amorphous In-Ga-Zn-O (In:Ga:Zn = 2:1:1), Zn atom (bonded to 4 O; 3.22 Å from the defect) at an O vacancy holding two H (charge 0; as two H on metals; the missing O was bonded to 2 In and 2 Zn; nearest metals Zn at 2.0 Å, In at 2.1 Å, In at 2.2 Å, Zn at 2.5 Å and Zn at 3.4 Å); r2SCAN meta-GGA (remark: not checked against measurements; a learned potential made the glass; with the core hole its sign may differ); ΔEB(Zn 1s, initial state) with respect to the pristine-film Zn average 0.06 eV; Zn 1s binding energy shift in the initial-state approximation, relative to the same atom without the defect 0.19 eV
amorphous In-Ga-Zn-O (In:Ga:Zn = 1:1:2), Zn atom (bonded to 4 O; 3.57 Å from the defect) at interstitial H (charge -1; as H on metal; nearest metals Zn at 1.5 Å, In at 2.0 Å, In at 3.3 Å, Zn at 3.6 Å and In at 3.7 Å); r2SCAN meta-GGA (remark: not checked against measurements; a learned potential made the glass; usually not the lowest form at this charge; includes a lasting rearrangement of the glass; without the cell's charged background, about 0.2 eV higher per unit of positive charge; with the core hole its sign may differ); ΔEB(Zn 1s, initial state) with respect to the pristine-film Zn average 0.20 eV; Zn 1s binding energy shift in the initial-state approximation, relative to the same atom without the defect 0.01 eV
amorphous-phase InGaZnO₄, Zn atom (bonded to 4 O; 2.50 Å from the defect) at interstitial H (charge +1; as a hydroxyl; nearest metals Zn at 2.5 Å, Ga at 2.5 Å, In at 2.6 Å, Zn at 2.6 Å and In at 2.9 Å); r2SCAN meta-GGA (remark: not checked against measurements; a learned potential made the glass; includes a lasting rearrangement of the glass; without the cell's charged background, about 0.2 eV higher per unit of positive charge; with the core hole its sign may differ); ΔEB(Zn 1s, initial state) with respect to the pristine-film Zn average 0.23 eV; Zn 1s binding energy shift in the initial-state approximation, relative to the same atom without the defect 0.21 eV
amorphous In-Ga-Zn-O (In:Ga:Zn = 3:1:1), Zn atom (bonded to 4 O; 3.60 Å from the defect) at an O vacancy holding one H (charge +1; as H on metal; the missing O was bonded to 3 In and 1 Ga; nearest metals Ga at 1.7 Å, In at 2.3 Å, In at 2.6 Å, In at 2.7 Å and In at 3.3 Å); r2SCAN meta-GGA (remark: not checked against measurements; a learned potential made the glass; without the cell's charged background, about 0.2 eV higher per unit of positive charge; with the core hole its sign may differ); ΔEB(Zn 1s, initial state) with respect to the pristine-film Zn average 0.07 eV; Zn 1s binding energy shift in the initial-state approximation, relative to the same atom without the defect 0.19 eV
amorphous In-Ga-Zn oxide (In:Ga:Zn = 1:1:4), Zn atom (bonded to 3 O and 1 H; to 4 O without the defect; 1.96 Å from the defect) at an O vacancy holding two H (charge 0; as two H on metals; the missing O was bonded to 1 Ga and 2 Zn; nearest metals Zn at 1.8 Å, Zn at 1.9 Å, Ga at 2.4 Å, Zn at 3.3 Å and Ga at 3.3 Å); r2SCAN meta-GGA (remark: not checked against measurements; a learned potential made the glass; with the core hole its sign may differ); ΔEB(Zn 1s, initial state) with respect to the pristine-film Zn average 0.67 eV; Zn 1s binding energy shift in the initial-state approximation, relative to the same atom without the defect 0.76 eV
amorphous gallium zinc oxide with an atomic Ga:Zn ratio of 1:1, Zn atom (with a share of the trapped electrons; neighbours O at 2.00, 2.09 and 2.10 Å; nearest metal Zn at 2.50 Å; 4.71 Å from the defect) at interstitial H (charge -1; as a hydroxyl; nearest metals Ga at 2.3 Å, Zn at 2.5 Å, Zn at 2.8 Å, Zn at 2.9 Å and Zn at 3.0 Å); r2SCAN meta-GGA (remark: not checked against measurements; a learned potential made the glass; metals trap two of the electrons, and in HSE06 such forms are almost never as stable as charge +1; includes a lasting rearrangement of the glass; without the cell's charged background, about 0.2 eV higher per unit of positive charge; with the core hole its sign may differ); ΔEB(Zn 1s, initial state) with respect to the pristine-film Zn average 0.76 eV; Zn 1s binding energy shift in the initial-state approximation, relative to the same atom without the defect 0.61 eV
amorphous indium zinc oxide with an atomic In:Zn ratio of 1:5, Zn atom (neighbours O at 1.90, 1.90 and 1.92 Å; nearest metal Zn at 2.91 Å; 2.17 Å from the defect) at an O vacancy (charge +2; the missing O was bonded to 2 In and 2 Zn; nearest metals In at 1.8 Å, Zn at 2.2 Å, Zn at 2.5 Å, In at 2.9 Å and Zn at 3.2 Å); r2SCAN meta-GGA (remark: not checked against measurements; a learned potential made the glass; without the cell's charged background, about 0.2 eV higher per unit of positive charge; with the core hole its sign may differ); ΔEB(Zn 1s, initial state) with respect to the pristine-film Zn average 1.05 eV; Zn 1s binding energy shift in the initial-state approximation, relative to the same atom without the defect 1.03 eV
amorphous In-Ga-Zn-O (In:Ga:Zn = 5:1:3), Zn atom (bonded to 4 O; 3.72 Å from the defect) at interstitial H (charge -1; as H on metal; nearest metals In at 1.8 Å, Zn at 1.9 Å, In at 2.3 Å, Ga at 2.5 Å and Zn at 3.4 Å); r2SCAN meta-GGA (remark: not checked against measurements; a learned potential made the glass; usually not the lowest form at this charge; without the cell's charged background, about 0.2 eV higher per unit of positive charge; with the core hole its sign may differ); ΔEB(Zn 1s, initial state) with respect to the pristine-film Zn average -0.11 eV; Zn 1s binding energy shift in the initial-state approximation, relative to the same atom without the defect -0.20 eV
amorphous gallium zinc oxide with an atomic Ga:Zn ratio of 1:2, Zn atom (bonded to 4 O; 3.72 Å from the defect) at an O vacancy (charge 0; the missing O was bonded to 4 Zn; nearest metals Zn at 1.5 Å, Zn at 1.5 Å, Zn at 1.8 Å, Ga at 2.9 Å and Zn at 3.0 Å); r2SCAN meta-GGA (remark: not checked against measurements; a learned potential made the glass; with the core hole its sign may differ); ΔEB(Zn 1s, initial state) with respect to the pristine-film Zn average -0.05 eV; Zn 1s binding energy shift in the initial-state approximation, relative to the same atom without the defect 0.19 eV
amorphous In-Ga-Zn-O (In:Ga:Zn = 2:3:1), Zn atom (neighbours O at 1.93, 1.96, 1.99 and 2.05 Å; nearest metal Ga at 2.98 Å), pristine, quenched model 2; r2SCAN meta-GGA (remark: not checked against measurements; a learned potential made the glass); ΔEB(Zn 1s, initial state) with respect to the pristine-film Zn average 0.13 eV
amorphous In-Ga-Zn-O (In:Ga:Zn = 4:2:3), Zn atom (bonded to 4 O; 2.35 Å from the defect) at an O vacancy (charge +2; the missing O was bonded to 1 Ga and 2 Zn; nearest metals Zn at 2.0 Å, Ga at 2.1 Å, Zn at 2.3 Å, In at 3.5 Å and Ga at 3.6 Å); r2SCAN meta-GGA (remark: not checked against measurements; a learned potential made the glass; without the cell's charged background, about 0.2 eV higher per unit of positive charge; with the core hole its sign may differ); ΔEB(Zn 1s, initial state) with respect to the pristine-film Zn average 0.17 eV; Zn 1s binding energy shift in the initial-state approximation, relative to the same atom without the defect 0.57 eV
amorphous gallium zinc oxide with an atomic Ga:Zn ratio of 1:5, Zn atom (bonded to 4 O; 3.45 Å from the defect) at interstitial H (charge +1; as a hydroxyl; nearest metals Zn at 2.4 Å, Zn at 2.6 Å, Zn at 2.6 Å, Zn at 2.6 Å and Zn at 2.7 Å); r2SCAN meta-GGA (remark: not checked against measurements; a learned potential made the glass; without the cell's charged background, about 0.2 eV higher per unit of positive charge; with the core hole its sign may differ); ΔEB(Zn 1s, initial state) with respect to the pristine-film Zn average 0.58 eV; Zn 1s binding energy shift in the initial-state approximation, relative to the same atom without the defect -0.01 eV
amorphous In-Ga-Zn-O (In:Ga:Zn = 2:1:3), Zn atom (bonded to 4 O; 3.88 Å from the defect) at an O vacancy holding one H (charge +1; as H on metal; the missing O was bonded to 1 In, 1 Ga and 2 Zn; nearest metals Ga at 1.8 Å, Zn at 2.0 Å, Zn at 2.4 Å, In at 2.6 Å and Zn at 3.5 Å); r2SCAN meta-GGA (remark: not checked against measurements; a learned potential made the glass; without the cell's charged background, about 0.2 eV higher per unit of positive charge; with the core hole its sign may differ); ΔEB(Zn 1s, initial state) with respect to the pristine-film Zn average 0.34 eV; Zn 1s binding energy shift in the initial-state approximation, relative to the same atom without the defect 0.31 eV
amorphous In-Ga-Zn-O (In:Ga:Zn = 2:2:1), Zn atom (bonded to 4 O; 3.15 Å from the defect) at interstitial H (charge -1; as H on metal; nearest metals In at 1.9 Å, In at 2.0 Å, Zn at 2.5 Å, Ga at 2.7 Å and Zn at 3.1 Å); r2SCAN meta-GGA (remark: not checked against measurements; a learned potential made the glass; usually not the lowest form at this charge; includes a lasting rearrangement of the glass; without the cell's charged background, about 0.2 eV higher per unit of positive charge; with the core hole its sign may differ); ΔEB(Zn 1s, initial state) with respect to the pristine-film Zn average -0.02 eV; Zn 1s binding energy shift in the initial-state approximation, relative to the same atom without the defect 0.11 eV
amorphous In-Ga-Zn-O (In:Ga:Zn = 1:3:6), Zn atom (bonded to 4 O; 3.15 Å from the defect) at interstitial H (charge -1; as H on metal; nearest metals Zn at 1.7 Å, In at 1.9 Å, Zn at 2.8 Å, Zn at 2.9 Å and Zn at 3.2 Å); r2SCAN meta-GGA (remark: not checked against measurements; a learned potential made the glass; usually not the lowest form at this charge; without the cell's charged background, about 0.2 eV higher per unit of positive charge; with the core hole its sign may differ); ΔEB(Zn 1s, initial state) with respect to the pristine-film Zn average -0.24 eV; Zn 1s binding energy shift in the initial-state approximation, relative to the same atom without the defect -0.14 eV
amorphous In-Ga-Zn-O (In:Ga:Zn = 2:1:2), Zn atom (bonded to 4 O; to 5 O without the defect; 2.74 Å from the defect) at interstitial H (charge -1; as a hydroxyl; nearest metals Zn at 2.4 Å, In at 2.5 Å, Zn at 2.7 Å, Zn at 2.7 Å and In at 2.9 Å); r2SCAN meta-GGA (remark: not checked against measurements; a learned potential made the glass; metals trap two of the electrons, and in HSE06 such forms are almost never as stable as charge +1; includes a lasting rearrangement of the glass; without the cell's charged background, about 0.2 eV higher per unit of positive charge; with the core hole its sign may differ); ΔEB(Zn 1s, initial state) with respect to the pristine-film Zn average 0.41 eV; Zn 1s binding energy shift in the initial-state approximation, relative to the same atom without the defect 1.02 eV
amorphous In-Ga-Zn oxide (In:Ga:Zn = 1:2:1), Zn atom (neighbours O at 1.93, 1.99, 2.00 and 2.01 Å; nearest metal Ga at 3.03 Å), defect-free, quenched sample 1; r2SCAN meta-GGA (remark: not checked against measurements; a learned potential made the glass); ΔEB(Zn 1s, initial state) with respect to the pristine-film Zn average 0.04 eV
amorphous indium zinc oxide with an atomic In:Zn ratio of 1:1, Zn atom (with a share of the trapped electrons; neighbours O at 1.95, 1.97 and 2.01 Å; nearest metal In at 2.65 Å; 4.96 Å from the defect) at interstitial H (charge -1; as a hydroxyl; nearest metals Zn at 2.3 Å, In at 2.5 Å, In at 2.6 Å, In at 2.8 Å and In at 2.8 Å); r2SCAN meta-GGA (remark: not checked against measurements; a learned potential made the glass; metals trap two of the electrons, and in HSE06 such forms are almost never as stable as charge +1; includes a lasting rearrangement of the glass; without the cell's charged background, about 0.2 eV higher per unit of positive charge; with the core hole its sign may differ); ΔEB(Zn 1s, initial state) with respect to the pristine-film Zn average 0.50 eV; Zn 1s binding energy shift in the initial-state approximation, relative to the same atom without the defect 0.56 eV
amorphous In-Zn oxide (In:Zn = 1:3), Zn atom (bonded to 4 O; to 3 O without the defect; 2.80 Å from the defect) at an O vacancy (charge +2; the missing O was bonded to 2 In and 2 Zn; nearest metals In at 1.6 Å, Zn at 2.8 Å, In at 2.8 Å, Zn at 3.2 Å and Zn at 3.2 Å); r2SCAN meta-GGA (remark: not checked against measurements; a learned potential made the glass; includes a lasting rearrangement of the glass; without the cell's charged background, about 0.2 eV higher per unit of positive charge; with the core hole its sign may differ); ΔEB(Zn 1s, initial state) with respect to the pristine-film Zn average 0.40 eV; Zn 1s binding energy shift in the initial-state approximation, relative to the same atom without the defect -0.02 eV
amorphous gallium zinc oxide with an atomic Ga:Zn ratio of 2:1, Zn atom (bonded to 4 O; 3.83 Å from the defect) at interstitial H (charge -1; as H on metal; nearest metals Zn at 1.6 Å, Zn at 1.7 Å, Zn at 2.4 Å, Zn at 2.8 Å and Ga at 3.5 Å); r2SCAN meta-GGA (remark: not checked against measurements; a learned potential made the glass; usually not the lowest form at this charge; includes a lasting rearrangement of the glass; without the cell's charged background, about 0.2 eV higher per unit of positive charge; with the core hole its sign may differ); ΔEB(Zn 1s, initial state) with respect to the pristine-film Zn average -0.23 eV; Zn 1s binding energy shift in the initial-state approximation, relative to the same atom without the defect 0.20 eV
amorphous indium zinc oxide with an atomic In:Zn ratio of 1:2, Zn atom (bonded to 4 O; 3.19 Å from the defect) at interstitial H (charge +1; as a hydroxyl; nearest metals Zn at 2.5 Å, In at 2.5 Å, In at 2.7 Å, In at 2.7 Å and In at 2.8 Å); r2SCAN meta-GGA (remark: not checked against measurements; a learned potential made the glass; without the cell's charged background, about 0.2 eV higher per unit of positive charge; with the core hole its sign may differ); ΔEB(Zn 1s, initial state) with respect to the pristine-film Zn average 0.42 eV; Zn 1s binding energy shift in the initial-state approximation, relative to the same atom without the defect 0.15 eV
amorphous In-Ga-Zn-O (In:Ga:Zn = 1:3:2), Zn atom (neighbours O at 1.86, 1.93 and 1.95 Å; nearest metal Ga at 2.91 Å; 3.51 Å from the defect) at interstitial H (charge +1; as a hydroxyl; nearest metals Ga at 2.4 Å, Ga at 2.5 Å, Ga at 2.5 Å, Ga at 2.7 Å and In at 3.2 Å); r2SCAN meta-GGA (remark: not checked against measurements; a learned potential made the glass; without the cell's charged background, about 0.2 eV higher per unit of positive charge; with the core hole its sign may differ); ΔEB(Zn 1s, initial state) with respect to the pristine-film Zn average 0.92 eV; Zn 1s binding energy shift in the initial-state approximation, relative to the same atom without the defect 0.76 eV
amorphous indium zinc oxide with an atomic In:Zn ratio of 2:1, Zn atom (bonded to 4 O; 3.75 Å from the defect) at an O vacancy holding one H (charge +1; as H on metal; the missing O was bonded to 3 In; nearest metals In at 1.8 Å, In at 2.1 Å, In at 3.5 Å, In at 3.6 Å and In at 3.6 Å); r2SCAN meta-GGA (remark: not checked against measurements; a learned potential made the glass; includes a lasting rearrangement of the glass; without the cell's charged background, about 0.2 eV higher per unit of positive charge; with the core hole its sign may differ); ΔEB(Zn 1s, initial state) with respect to the pristine-film Zn average -0.18 eV; Zn 1s binding energy shift in the initial-state approximation, relative to the same atom without the defect -0.11 eV
amorphous In-Ga-Zn-O (In:Ga:Zn = 3:1:2), Zn atom (bonded to 4 O; 3.64 Å from the defect) at an O vacancy (charge +2; the missing O was bonded to 1 In, 1 Ga and 2 Zn; nearest metals Zn at 2.3 Å, In at 2.7 Å, Zn at 2.7 Å, Ga at 2.9 Å and Ga at 3.3 Å); r2SCAN meta-GGA (remark: not checked against measurements; a learned potential made the glass; without the cell's charged background, about 0.2 eV higher per unit of positive charge; with the core hole its sign may differ); ΔEB(Zn 1s, initial state) with respect to the pristine-film Zn average -0.36 eV; Zn 1s binding energy shift in the initial-state approximation, relative to the same atom without the defect -0.10 eV